DFT results

When SbAsTe3 in Pnma is calculated with r2SCAN+rVV10, the mass per unit volume is 6.08 g/cm³, the energy relative to competing phases is 11 meV/atom and the crystal binding energy relative to isolated atoms is 2.73 eV atom⁻¹. We ran r2SCAN meta-GGA on C49 TiSi2 in Cmcm and found that its mass per unit volume is 4.07 g/cm³, its energy relative to competing phases is -14 meV/atom, its crystal binding energy relative to isolated atoms is 5.21 eV atom⁻¹ and its DOS(E_F) is 0.24 per eV per atom. In the lab, it shows a density of 3.9 g/cm³ (C49). When Cu9Al3Ge in P63/m is calculated with r2SCAN meta-GGA, the mass per unit volume is 7.50 g/cm³, the energy relative to competing phases is 37 meV/atom, the crystal binding energy relative to isolated atoms is 3.97 eV atom⁻¹ and the DOS(E_F) is 0.24 per eV per atom. We ran r2SCAN meta-GGA on Sr3Ru2Sb4O18 in P-31m and found that its mass per unit volume is 5.34 g/cm³, its energy relative to competing phases is 1 meV/atom and its crystal binding energy relative to isolated atoms is 4.85 eV atom⁻¹.